Simulation summary

Within r2SCAN meta-GGA, the (100) surface of Rh4Ni in I4/m (8.8 Å film) is found to have a work function of 4.7 eV.

Within HISS, a (100)-oriented orthorhombic La3Cu surface in Imm2, no. 44 (5.4 Å film) is found to have a work function of 3.0 eV.

Within HISS, a (100)-oriented tetragonal Ag4Zn3 surface in I4/mmm, no. 139 (7.6 Å film) is found to have a work function of 4.0 eV.

Within SOGGA, a (001)-oriented tetragonal Ta2Mo5 surface in I4/mmm, no. 139 (11.1 Å film) is found to have a work function of 4.0 eV.

Within DFT (PBEsol), the (100) surface of BaPd2GeAs in I4/mmm (4.4 Å film) is found to have a work function of 3.6 eV.

Within r2SCAN meta-GGA, the (110) surface of Fe3Ni7 in C2/m (13.4 Å film) is found to have a work function of 4.5 eV.

Within r2SCAN meta-GGA, a (110) slab of FePd2Zn (about 8 Å thick, with Ga for the outermost Zn) is found to have a work function of 4.6 eV.

a (001)-oriented monoclinic Pd5Te2 surface in C2/m, no. 12 (11.8 Å film) was studied in HSE06 hybrid DFT (remark: doubtful: a label or description may not fit the structure that was computed), where its work function equals 4.7 eV.

The (110) surface of PdNi4 in I4/m (12.0 Å film) was studied in HSE03, where its work function equals 4.1 eV.

A (0001) slab of TaCo2Ni (about 12 Å thick (on the ordered crystal's own axes), with Ir for the outermost Co) was studied in DFT (PBEsol), where its work function equals 5.4 eV.

a (110)-oriented tetragonal Y4Au3Zn surface in P4/mmm, no. 123 (12.6 Å film) was studied in HSE12s, where its work function equals 3.4 eV.

a (0001)-oriented rhombohedral V3N2 surface in R-3c, no. 167 (9.4 Å film) was studied in r2SCAN meta-GGA, where its work function equals 5.2 eV.

A (0001) film of Pd3Cu (about 9 Å thick, with Au for the outermost Cu) was studied in r2SCAN meta-GGA, where its work function equals 5.3 eV.

Within HSE06 hybrid DFT, a (110)-oriented cubic YAg2Al surface in Fm-3m, no. 225 (4.8 Å film) is found to have a work function of 3.4 eV.

Within DFT (PBEsol), a sheet of NiTa2S6 in C2/m (2 layers) is found to have a work function of 5.7 eV.

Within DFT (PBEsol), a (100)-oriented tetragonal HfCoPt2 surface in I4/mmm, no. 139 (5.8 Å film) is found to have a work function of 4.6 eV.